We ran r2SCAN on RbCmP4O12 in C2/c, #15 and found that its calculated energy band gap is 4.9 eV.
When Ta2Rh6B in Fm-3m, #225 is calculated with r2SCAN, the calculated energy band gap is 0.0 eV.
When Rb3NaCr2Cl9 in P-3m1, #164 is calculated with r2SCAN+U+rVV10, the calculated energy band gap is 0.3 eV.
We ran r2SCAN+U+rVV10 on Rb2MnI6 in Fm-3m, #225 and found that its calculated energy band gap is 0.0 eV.
We ran r2SCAN on YAu4Ge2 in Cmmm and found that its calculated energy band gap is 0.0 eV.
We ran r2SCAN+rVV10 on Ba6As2PCl3 in C2/m and found that its calculated energy band gap is 1.3 eV.
We ran HSE06 on CoHf2N2 in I4/mmm and found that its calculated energy band gap is 0.0 eV.
We ran HSE06 on Ac3Mg2TaO9 in P-3m1, #164 and found that its calculated energy band gap is 4.9 eV.
When Rb3ScPu2Te6 in C2/m, #12 is calculated with HSE06, the calculated energy band gap is 1.8 eV.
We ran HSE06 on Tm3AuO6 in P-1, #2 (remark: 4f levels left out) and found that its calculated energy band gap is 3.6 eV.
When Ce2HTe2F in P-6m2 is calculated with HSE06, the calculated energy band gap is 2.1 eV.
When BaPtGeO6 in P312 is calculated with HSE06, the calculated energy band gap is 0.9 eV.
When Li2AgRhBr6 in R3, #146 is calculated with r2SCAN, the calculated energy band gap is 1.5 eV.
When KCuTiTeSe2 in Cmcm is calculated with HSE06, the calculated energy band gap is 0.0 eV.
When K4BiH in Cmcm, #63 is calculated with HSE06, the calculated energy band gap is 1.4 eV.
We ran HSE06 on K2PbVCl6 in P-1, #2 and found that its calculated energy band gap is 3.6 eV.